First-principles data

rev-vdW-DF2 on r2SCAN+rVV10 geometries run on a-Si:H supercell of composition H12Si108 (hydrogen atomic fraction 10%), reaction Si-H + H2S → Si-SH + H2 of one molecule with one Si-H bond, bond with the minimum transition-state energy among those sampled (remark: barely checked against measurements; a learned potential made the glass; probably about 0.2 eV too low, to judge by coupled cluster on molecules; a higher saddle may lie on the way; the gap nearly closes, so one determinant may be unreliable; includes the molecule's move from another atom, where it may react more easily) finished: activation barrier (from the molecule's lowest state beside the bond) = 0.73 eV
RPBE//r2SCAN+rVV10 run on (111) surface of germanium with every outermost atom terminated by a single hydrogen atom, etch step (*Ge)SiH2F → *GeF + SiH2(g) (SiH2 leaving), simulation cell of 1.25 nm² (remark: r2SCAN+rVV10 missed its lab check on barriers; a lower path may exist; other bonds change too; the products lie above the transition state; the saddle covers only part of the step) finished: activation barrier = 2.61 eV, overall barrier (largest rise from any state to a later one, desorption included) = 3.17 eV
ωB97M-V//r2SCAN+rVV10 run on GaN(11-20) clean surface, reaction Mg(C5H5)2(g) → MgC5H5* + C5H5* (dissociative adsorption; MgC5H5 goes to the Ga atom and C5H5 to the N atom) at two top atoms that face each other across a trough (bare Ga and bare N), A = 1.14 nm² per surface cell (remark: r2SCAN+rVV10 missed its lab check on barriers; a higher saddle may lie on the way; a lower path may exist; crowded by its periodic images; one fragment hasn't reached its own site; the saddle covers only a later part of the step) finished: activation barrier (from the adsorbed state) = 3.10 eV, transition-state energy (relative to the separated reactants) = 1.12 eV, overall barrier (largest rise from any state to a later one) = 3.10 eV
HSE06-D3(BJ)//r2SCAN+rVV10 run on (0001) surface of β-Si3N4 covered with NH2 (6.0 nm⁻²) and NH (6.0 nm⁻²), reaction Ta-N-H* + AlMe3 → Ta-N-AlMe2* + CH4 (next cycle's ligand exchange; following N-H* + TaCl5 → N-TaCl4* + HCl and then N-TaCl4* + NH3 → N-TaCl3(NH2)* + HCl and then N-TaCl3(NH2)* + NH3 → N-TaCl2(NH2)2* + HCl and then N-TaCl2(NH2)2* + NH3 → N-TaCl(NH2)3* + HCl and then N-TaCl(NH2)3* + NH3 → N-Ta(NH2)4* + HCl; the grafted Ta is bonded to one NH of the surface), in-plane supercell area of 1.50 nm² (remark: r2SCAN+rVV10 missed its lab check on barriers) finished: activation barrier (largest rise from a minimum to a saddle) = 1.25 eV, transition-state energy (relative to the separated reactants) = -0.49 eV, reverse barrier (from the adsorbed products) = 1.93 eV
PBE0-D3(BJ) on r2SCAN+rVV10 geometries run on SrTiO3 glass, reaction Ti-O + H2 → Ti-H + H-O of one molecule with one Ti-O bond, at one 1.84 Å bond picked for a low product, with the attacked Ti bonded to 5 O, and the leaving O to 1 Ti and 4 Sr at angles of 89°, 95°, 105° and 159° to the bond (remark: barely checked against measurements; a learned potential made the glass; other bonds change too; probably about 0.2 eV too low, to judge by coupled cluster on molecules; the search is unsure in glasses with a metal; reducing the cations instead may be far more favourable; includes the molecule's move from another atom, where it may react more easily; the attacked bond doesn't fully break) finished: activation barrier (from the molecule's lowest state beside the bond) = 0.90 eV
HSE06-D3(BJ)//r2SCAN+rVV10 run on Si(100)-(2×1), with one H on each dimer atom, etch step (*Si)SiI3 → *SiI + SiI2(g) (SiI2 leaving; once the site has reacted with 2 HI), 1.18 nm² cell (remark: r2SCAN+rVV10 missed its lab check on barriers) finished: activation barrier = 1.22 eV, overall barrier (largest rise from any state to a later one, desorption included) = 1.88 eV
HSE06-D3(BJ)//r2SCAN+rVV10 with a ωB97M-V cluster correction run on trimethylsilylated α-cristobalite SiO2(101), with 2.4 OSiMe3 and 2.4 OH per nm², reaction O-H* + InMe3 → O-InMe2* + CH4 (first ligand exchange), in-plane supercell area of 1.63 nm² (remark: r2SCAN+rVV10 missed its lab check on barriers) finished: activation barrier (from the adsorbed state) = 0.89 eV, transition-state energy (relative to the separated reactants) = 0.16 eV, reverse barrier (from the adsorbed products) = 1.55 eV, overall barrier (largest rise from any state to a later one, desorption included) = 0.89 eV
r2SCAN+rVV10 run on hydroxylated monoclinic HfO2(-111), with 2.3 terminal OH and 2.3 bridging OH per nm², reaction O-Si(OEt)3* + H2O → O-Si(OH)(OEt)2* + EtOH (co-reactant's ligand exchange; following O-H* + Si(OEt)4 → O-Si(OEt)3* + EtOH; the grafted Si is bonded to two O of the surface), 1.31 nm² cell (remark: this method missed its lab check on barriers; a higher saddle may lie on the way; the barrier may be largely the molecule's release from another site) finished: activation barrier (from the adsorbed state) = 1.79 eV, transition-state energy (relative to the separated reactants) = 0.40 eV
rev-vdW-DF2//r2SCAN+rVV10 run on bare Ir(111), reaction NH2* → NH* + H* (ligand's decomposition on a metal; following NH3 → NH2* + H), 1.02 nm² cell (remark: not checked against measurements) finished: activation barrier = 1.10 eV, reverse barrier = 1.12 eV
HSE06-D3(BJ)//r2SCAN+rVV10 run on bare wurtzite ZnO(10-10), reaction BCl3 → BCl2* + Cl* (dissociative adsorption), in-plane supercell area of 1.34 nm² (remark: r2SCAN+rVV10 missed its lab check on barriers) finished: activation barrier (from the adsorbed state) = 0.07 eV, transition-state energy (relative to the separated reactants) = -2.67 eV, reverse barrier = 0.37 eV
r2SCAN+rVV10 run on LiF surface with (100) orientation, ligand transfer F* + Zn(C2H5)2 → C2H5* + ZnF(C2H5), which hands C2H5 to a top Li atom (originally bonded to 5 F), surface area of 1.18 nm² per cell (remark: this method missed its lab check on barriers; no saddle was found) finished: activation barrier (from the adsorbed state) = 3.05 eV
HSE06-D3(BJ)//r2SCAN+rVV10 run on LaF3 surface with (0001) orientation, ligand transfer F* + HCOOH → HCOO* + HF, which hands HCOO to a top La atom (originally bonded to 9 F), surface area of 1.33 nm² per cell (remark: r2SCAN+rVV10 missed its lab check on barriers; a lower path may exist; the saddle may be that of another motion) finished: activation barrier (from the adsorbed state) = 0.50 eV, transition-state energy (relative to the separated reactants) = -0.45 eV, reverse barrier (from the adsorbed products) = 0.44 eV, overall barrier (largest rise from any state to a later one, desorption included) = 0.91 eV
RPBE//r2SCAN+rVV10 run on GaAs(110) clean surface, reaction PH2C(CH3)3(g) → PHC(CH3)3* + H* (dissociative adsorption; PHC(CH3)3 goes to the As atom and H to the Ga atom) at two top atoms that face each other across a trough (bare Ga and bare As), A = 1.35 nm² per surface cell (remark: r2SCAN+rVV10 missed its lab check on barriers; a higher saddle may lie on the way) finished: activation barrier (from the adsorbed state) = 1.39 eV, transition-state energy (relative to the separated reactants) = 1.16 eV, reverse barrier = 0.45 eV
ωB97M-V//r2SCAN+rVV10 run on amorphous Ta2O5 with 4.7 OH per nm², reaction O-H* + O-Zr(NMe2)3* → (O)2Zr(NMe2)2* + HNMe2 (later ligand exchange; following O-H* + Zr(NMe2)4 → O-Zr(NMe2)3* + HNMe2; the grafted Zr is bonded to two O and one OH of the surface), 1.27 nm² cell (remark: r2SCAN+rVV10 missed its lab check on barriers; one patch of a glass that a learned potential made; the proton has already passed before the step; the saddle may be that of another motion; the starting fragment isn't quite the equation's) finished: activation barrier (from the start of the path) = 0.61 eV, reverse barrier (from the adsorbed products) = 0.06 eV, overall barrier (largest rise from any state to a later one, desorption included) = 1.21 eV
rev-vdW-DF2//r2SCAN+rVV10 run on hydrogen-passivated Si0.5Ge0.5(100)-2×1 surface with a single H bonded to every dimer atom, etch step (*Ge)2(*GeH)SiF + HF(g) + H2O(g) → (*Ge)(*GeH)SiF2 + *GeH + H2O(g) (HF breaking the Si-Ge back bond, with H2O as the proton's relay), Si center, neighbors before reaction F (1.61 Å), Ge (2.38 Å), Ge (2.39 Å) and Ge (2.45 Å), scission of the 2.39 Å bond, 1.22 nm² cell (remark: r2SCAN+rVV10 missed its lab check on barriers; a higher saddle may lie on the way; one random arrangement of the alloy; the saddle covers only a later part of the step) finished: activation barrier (from the adsorbed state) = 0.97 eV, transition-state energy (relative to the separated reactants) = 0.12 eV
HSE06-D3(BJ)//r2SCAN+rVV10 run on hydroxylated α-Al2O3(0001) surface bearing 15.3 bridging OH per nm², reaction O-H* + Al(iBu)3 → O-Al(iBu)2* + isobutane (first ligand exchange), in-plane supercell area of 1.37 nm² (remark: r2SCAN+rVV10 missed its lab check on barriers) finished: activation barrier (from the adsorbed state) = 0.85 eV, transition-state energy (relative to the separated reactants) = -1.10 eV, reverse barrier (from the adsorbed products) = 2.37 eV, overall barrier (largest rise from any state to a later one, desorption included) = 0.85 eV